{"formula": "monoclinic La-Cu-Au compound La2Cu2Au3", "sg": "#12", "case": "at 2 GPa", "xc": "PBEsol", "density of states N(E) averaged over approximately EF ± 0.2 eV [states/eV per atom]": 0.597}
{"formula": "tetragonal Fe-Co-Pt-Rh compound Fe6CoPt2Rh", "sg": "#99", "xc": "LDA", "density of states N(E) averaged over approximately EF ± 0.2 eV [states/eV per atom]": 1.017, "spin polarization around the Fermi energy [%]": -14.70, "largest local magnetic moment (spin contribution) [μB]": 2.873}
{"formula": "trigonal zirconium niobium aluminum carbide Zr3NbAl2C2", "sg": "#156", "xc": "WC", "density of states N(E) averaged over approximately EF ± 0.2 eV [states/eV per atom]": 0.384}
{"formula": "tetragonal lanthanum cobalt platinum silicide LaCoPtSi2", "sg": "#129", "case": "on the lattice of LaIrPtSi2", "xc": "LDA", "density of states N(E) averaged over approximately EF ± 0.2 eV [states/eV per atom]": 0.611, "spin polarization around the Fermi energy [%]": 8.02, "largest local magnetic moment (spin contribution) [μB]": 0.461}
{"formula": "orthorhombic yttrium iridium germanide YIrGe2", "sg": "#63", "case": "at 9 GPa", "xc": "HSE06", "density of states N(E) averaged over approximately EF ± 0.2 eV [states/eV per atom]": 0.334}
{"formula": "Ni3CuAl6", "sg": "P3m1", "xc": "r2SCAN", "density of states N(E) averaged over approximately EF ± 0.2 eV [states/eV per atom]": 0.223}
{"formula": "Ag", "sg": "Im-3m", "case": "at 10 GPa", "xc": "r2SCAN", "density of states N(E) averaged over approximately EF ± 0.2 eV [states/eV per atom]": 0.260, "Fermi-surface average of vF [10⁵ m/s]": 14.61}
{"formula": "monoclinic Rh-Ni-Cu compound Rh6NiCu", "sg": "#12", "xc": "r2SCAN+rVV10", "density of states N(E) averaged over approximately EF ± 0.2 eV [states/eV per atom]": 1.037, "spin polarization around the Fermi energy [%]": -18.71, "largest local magnetic moment (spin contribution) [μB]": 0.928}
{"formula": "tetragonal zinc oxide ZnO2", "sg": "#141", "xc": "r2SCAN", "remark": "doubtful", "density of states N(E) averaged over approximately EF ± 0.2 eV [states/eV per atom]": 0.805}
{"formula": "rhombohedral Mo-Rh-Cu compound Mo3Rh2Cu3", "sg": "#155", "xc": "optB88-vdW", "density of states N(E) averaged over approximately EF ± 0.2 eV [states/eV per atom]": 0.769}
{"formula": "Hf2Zr2C3O", "sg": "R-3m", "xc": "HISS+SOC", "density of states N(E) averaged over approximately EF ± 0.2 eV [states/eV per atom]": 0.227}
{"formula": "cubic Mn-Sn compound Mn3Sn", "sg": "#221", "xc": "PBEsol", "remark": "not the ground state", "density of states N(E) averaged over approximately EF ± 0.2 eV [states/eV per atom]": 1.401, "Fermi-surface average of vF [10⁵ m/s]": 1.720, "spin polarization around the Fermi energy [%]": -2.31, "Voigt–Reuss–Hill shear modulus [GPa]": 40.55, "Hill-averaged Young's modulus [GPa]": 109.6, "C11 [GPa]": 126.6}
{"formula": "TaRuCoNi", "sg": "Pmmm", "xc": "PBEsol", "density of states N(E) averaged over approximately EF ± 0.2 eV [states/eV per atom]": 0.893, "Fermi-surface average of vF [10⁵ m/s]": 2.947, "spin polarization around the Fermi energy [%]": 0.32, "Voigt–Reuss–Hill shear modulus [GPa]": 129.4, "Hill-averaged Young's modulus [GPa]": 334.1, "largest local magnetic moment (spin contribution) [μB]": 0.640}
{"formula": "rhombohedral Ni-Cu compound Ni3Cu2", "sg": "#166", "xc": "r2SCAN", "density of states N(E) averaged over approximately EF ± 0.2 eV [states/eV per atom]": 0.802, "spin polarization around the Fermi energy [%]": -61.61, "largest local magnetic moment (spin contribution) [μB]": 0.786}
{"formula": "Co4AgIr", "sg": "P4/mmm", "xc": "SCAN", "density of states N(E) averaged over approximately EF ± 0.2 eV [states/eV per atom]": 0.862, "spin polarization around the Fermi energy [%]": -39.81, "largest local magnetic moment (spin contribution) [μB]": 1.956}
{"formula": "ScRuAl5", "sg": "P4/mmm", "xc": "WC", "density of states N(E) averaged over approximately EF ± 0.2 eV [states/eV per atom]": 0.373}